## CaMgGa2 [#123]
PBEsol+SOC results
N(E) within ~0.4 eV of EF: 0.333 states/eV per atom